First-principles data

rev-vdW-DF2 gives hydrogen loss from adsorbed CH<sub>3</sub>CH<sub>2</sub>OH (CH<sub>3</sub>CH<sub>2</sub>OH* → CH<sub>3</sub>CH<sub>2</sub>O* + H*) on the Ru(0001) slab carrying 1.9 preadsorbed C5H4Me groups per nm² (1.59 nm² surface supercell) (remark: this method missed its lab check on clean surfaces' barriers) a transition-state energy relative to the adsorbed reactant of 0.53 eV and a reverse reaction barrier with respect to separately adsorbed products of 1.31 eV.
DFT-PBEsol predicts that wurtzite ZnO with Al on 12.5% of the cation sites and compensating vacancies on 6.25% of the cation sites (stress-free, one quasi-random Zn39Al6O48 cell, uniform polarization reversal through the layered hexagonal structure) (remark: the same calculation in r2SCAN+rVV10 missed its lab check; real films switch at far lower fields) has an intrinsic coercive field for forward switching, from the steepest slope of the energy path of 15.4 MV/cm and an intrinsic switching field from the maximum slope of the energy path, backward of 14.0 MV/cm.
binary-encounter-Bethe (BEB) theory on G0W0 levels//ωB97X-D3(BJ) gives gaseous TeOBr (name: bromooxotellurium) (remark: not checked against measurements) a ⟨σ<sub>ion</sub> v⟩ for Maxwellian electrons at kT_e = 2 eV of 3.5e-16 m³/s, a ⟨σ<sub>ion</sub> v⟩ for Maxwellian electrons at kT_e = 3 eV of 2.8e-15 m³/s, a ⟨σ<sub>ion</sub> v⟩ for Maxwellian electrons at kT_e = 5 eV of 1.7e-14 m³/s and a ⟨σ<sub>ion</sub> v⟩ for Maxwellian electrons at kT_e = 10 eV of 8.1e-14 m³/s.
HISS predicts that an interstitial N2 molecule in amorphous In-Zn oxide (In:Zn = 2:1) (remark: a learned potential made the glass; not checked against measurements; a lower hop is often missed; one hop doesn't show how mobile it is) has a standard deviation across sites next to voids of the minimum single-jump diffusion barrier of N<sub>2</sub> (q = 0) of 0.60 eV.
DD-PBE0 on HSE06 geometries predicts that a Zn–H defect pair (Zn<sub>Al</sub>–H<sub>i</sub>) in sapphire (aluminum(III) oxide) (charge -1, spin 1/2, about C3 symmetry, nucleus: O with 3 Al at 1.81 to 1.91 Å and 1 Zn at 1.99 Å, 2.11 Å from the atom with the most spin, mean of 3 alike) (remark: this charge is never the stable one) has a ¹⁷O isotropic hyperfine coupling constant of -42.5 MHz, an axial component of the ¹⁷O hyperfine tensor, (A∥ − A<sub>iso</sub>)/2 of -10.3 MHz, an electric quadrupole interaction constant eQV_zz/h of O-17 of 2.05 MHz and an integrated spin magnetization in the atom's Voronoi volume of 0.055 electrons.
r2SCAN-D4//ωB97X-D3(BJ) predicts that gaseous Re(SiH3)Cl4 (remark: the singlet is spin-contaminated, so the true gap may be twice this; strong spin-orbit coupling is left out) has a S–T gap (E<sub>singlet</sub> − E<sub>triplet</sub>) of 33.6 kJ/mol.
rev-vdW-DF2//r2SCAN+rVV10 gives the reaction O-AlMe(OiPr)* + N2H4 → O-Al(OiPr)(NHNH2)* + CH4 (co-reactant's ligand exchange; following O-H* + AlMe2(OiPr) → O-AlMe(OiPr)* + CH4; the grafted Al is bonded to one O and one OH of the surface) on α-cristobalite SiO<sub>2</sub>(101) slab with 4.9 single Si–OH groups per square nanometer of surface (1.63 nm² surface cell) (remark: r2SCAN+rVV10 missed its lab check on barriers) a transition-state energy above the adsorbed reactants of 1.44 eV, a TS energy relative to isolated reactants of 0.52 eV and a reverse energy barrier from the product state before desorption of 1.31 eV.
DFT-r2SCAN predicts that Cd-doped GaAlAs<sub>2</sub> (P-4m2, 1.4×10²¹ cm⁻³, 12.5% of Ga sites substituted) (long-range-ordered alloy, regularly spaced neutral dopants, constrained to the pristine r2SCAN cell, no SO coupling) (remark: not checked against measurements) has a calculated band gap of the pristine host of 1.448 eV.
DFT-r2SCAN gives a Pb substitutional on Zn in zinc-blende ZnS (defect charge of +2) an average Bader charge of 4 S atoms 2.5 Å from the defect center of -0.79 e and an average Bader charge of 11 Zn atoms 3.9 Å from the defect center of 0.94 e.
r2SCAN+rVV10 on rev-vdW-DF2 geometries gives an ordered monolayer of the amine C4H11N (R-NH2 → RNH2*, R = butyl) on bare (001) face of tetragonal W<sub>2</sub>N adopting the β-Mo<sub>2</sub>N structure (5.46 molecules/nm², 1 per cell) (remark: not checked against measurements; the uncoated surface has a lower, rebuilt form) a SAM formation energy per molecule vs the unfunctionalized surface and gas-phase precursor (negative if exothermic) of -1.64 eV.
DFT-r2SCAN predicts that interstitial F at the metastable form of the coincidence interface of Al3Sc(111) with N-terminated wurtzite AlN(000-1) (one solute atom per 1.16 nm², matched at 4:13 surface cells, rotated by 13.9°, AlN strained by 3.2% and 3.2%) (remark: not checked against measurements; an idealized interface, with no sites tried inside the AlN; the clean interface may be only metastable; the conductor would break within itself first; the fracture surfaces are metastable; includes a transfer of charge that parted faces wouldn't have) has a free-surface segregation energy from an interstitial site in bulk Al<sub>3</sub>Sc (negative if bound), solute on the AlN fracture surface of -0.67 eV.
HSE06 on r2SCAN geometries predicts that an O atom (of a hydroxyl; neighbours In at 2.12 Å (which has 6 O), Ga at 2.17 Å (6 O), In at 2.52 Å (4 O); H at 0.972 Å; 0.97 Å from the defect) at interstitial H (charge -1; as a hydroxyl; nearest metals In at 2.5 Å, Ga at 2.7 Å, In at 2.8 Å, In at 2.8 Å and Ga at 2.9 Å) in a-In-Ga-O (cation ratio In:Ga = 2:1) (remark: such values missed their lab check; a learned potential made the glass; it may ionize in a larger cell; metals trap two of the electrons, and in HSE06 such forms are almost never as stable as charge +1; includes a lasting rearrangement of the glass) has a C_Q (e²qQ/h) of ¹⁷O of -6.31 MHz and an asymmetry η<sub>Q</sub> of the quadrupole coupling tensor of 0.18.
HSE06 on r2SCAN geometries predicts that an O atom (neighbours Zn at 1.90 Å (which has 3 O), Zn at 1.99 Å (4 O), Zn at 2.03 Å (5 O), In at 2.40 Å (5 O); 2.14 Å from the defect) at an O vacancy with one H 3.8 Å away (charge 0; as H on metal; the missing O was bonded to 2 In and 1 Zn; the metals nearest to the vacant site are Zn at 1.6 Å, Ga at 1.8 Å, Zn at 2.2 Å, Zn at 3.1 Å and In at 3.1 Å) in amorphous multicomponent oxide with In, Ga and Zn cations in a mole ratio of 2:1:2 (remark: not checked against measurements; a learned potential made the glass; this form is never the stable one in HSE06) has an isotropic component of the ¹⁷O hyperfine tensor of -29.8 MHz, a ¹⁷O hyperfine tensor eigenvalue closest to zero of -18.9 MHz, a principal value of A(¹⁷O) with the second-largest magnitude of -19.0 MHz and a ¹⁷O hyperfine coupling A<sub>zz</sub> (largest-magnitude principal value) of -51.4 MHz.
rev-vdW-DF2 predicts that an adsorbed H atom on the Si-terminated NiSi<sub>2</sub>(111) surface precovered with 15.6 Ni atoms/nm² (1.15 nm² surface supercell) has an adsorbate net charge from Bader charge analysis of -0.36 e, a work-function difference between the surface with and without the adsorbate of 0.01 eV and a wavenumber of the stiffest harmonic adsorbate mode of 1523 1/cm.
DFT-HSE06 gives the Ga_Si defect near the interface of Si<sub>3</sub>N<sub>4</sub> with the polar faces of GaN (a-Si<sub>3</sub>N<sub>4</sub>/GaN(0001) Ga-face, interface 1, 1.7 Å into the a-Si<sub>3</sub>N<sub>4</sub>, site bonded to 4 N) (remark: one site in one model) a net magnetic moment (spin only) in charge state -1 of 0.00 Bohr magnetons, a d<sub>min</sub> of the Ga atom (bond to N, q = -1) of 1.869 Å and a q<sub>IAO</sub>(Ga), charge state -1 of 0.87 e.
ωB97M-V/SMD//B3LYP-D4 gives the aqueous cleavage of the Si-O bond of SiF3-OSi(OH)3 (a cluster model of SiO2) by H3PO4 (2 further explicit waters, etchant at 1 mol/L, an alternative to the lowest path found, associative path) (remark: this method missed its lab check) a Gibbs free energy barrier at 25 °C (largest rise from the reactants or any preceding minimum) of 56.0 kJ/mol.